First-principles data

self-trapped holes (a peroxide at charge +2) in amorphous Ga-Zn oxide (Ga:Zn = 2:1), E_F at the CBM, relative to the defect-free film
functional: HSE06 (relaxed in HSE06)
remark: a learned potential made the glass; not checked against measurements, and a related check on crystals missed
σ of E_f over sites at E_F = VBM, q = +2: 0.31 eV
σ of E_f over sites at E_F = VBM, q = +1: 0.20 eV

amorphous indium silicon oxide (In:Si = 14:1 in atomic ratio) with interstitial hydrogen, q = -1, H–In = 1.74 Å, nearest O at 2.42 Å from H
functional: r2SCAN meta-GGA
remark: a learned potential made the glass; this method's wavenumbers just missed their lab check
highest harmonic vibrational frequency of H: 1685 cm-1
Bader charge on H: -0.38 e

gas-phase dissociative electron attachment e⁻ + InMe3(NHMe2) → InMe2(NHMe2)⁻ (as loosely held pieces) + CH3
functional: CCSD(T)//ωB97X-D3(BJ)
remark: not checked against measurements
thermochemical threshold at 0 K: 1.98 eV

α-aluminum(III) oxide [R-3c], C(O)-Y(Al) associate, charge +3, C1 symmetry, local vibrational mode: the 2nd highest of 2, mainly a stretch of O-C
functional: r2SCAN meta-GGA
remark: its lab check passed, but had no case like this
Δω_harm (¹²C→¹³C at defect C): -19.6 cm-1
¹⁶O → ¹⁸O isotope shift of the harmonic frequency for an O atom 1.44 Å from the defect C atom: -11.0 cm-1